[r²SCAN+rVV10] a free-standing (101) film of 6 cation layers cut from tetragonal (P42/nmc) ZrO2, indexed on a 3.6 × 3.6 × 5.2 Å cell, with 2 H2O taken up on each face, doped with 2 N for O and 1 O vacancy per 45 Å² cell, dopants in the second cation layer (remark: not checked against measurements; includes a lasting rearrangement of the host): mean change in the bond vectors far from the dopants = 0.01 Å